DFT results

According to transition-state theory on rev-vdW-DF2//r2SCAN+rVV10, the reaction O-H* + RuCp2 → O-Ru(C5H5)* + CpH (RuCp2 = bis(cyclopentadienyl)ruthenium) on β-Si3N4(0001) with 6.0 × 10¹⁴ cm⁻² OH and 6.0 × 10¹⁴ cm⁻² NH (1.50 nm² supercell, gas pressure 10 Pa) (remark: this method missed its lab check on sticking probabilities; the slab has a lower form) has a Arrhenius activation energy of the reaction from the adsorbed state (250 °C) of 1.66 eV, a log10 of the rate constant of the reaction from the adsorbed state in s⁻¹ (250 °C) of -3.3, a log10 of the reverse rate constant in s⁻¹ (250 °C) of 8.0 and a log10 of the reaction probability per collision (250 °C) of -18.0.

According to transition-state theory on rev-vdW-DF2//r2SCAN+rVV10, the reaction [C4H10O3P]* + Ru(tmm)(CO)3 → [C4H10O3P]Ru(tmm)(CO)2* + CO (Ru(tmm)(CO)3 = tricarbonyl(trimethylenemethane)ruthenium) at a full inhibitor layer of butylphosphonic acid (bound by BuPO3H2 + OH* → PC4H10O3* + H2O; 3.4 per nm²) on amorphous SiO2 film surface with an areal OH density of 4.1/nm² (1.45 nm² supercell, gas pressure 10 Pa) (remark: not checked against measurements; an unconfirmed saddle; one patch of a glass that a learned potential made; the slab has a lower form; with estimated vibrations) has a Arrhenius activation energy of the reaction from the adsorbed state (250 °C) of 1.84 eV, a log10 of the rate constant of the reaction from the adsorbed state in s⁻¹ (250 °C) of -5.8, a log10 of the reverse rate constant in s⁻¹ (250 °C) of 7.6 and a log10 of the reaction probability per collision (250 °C) of -19.2.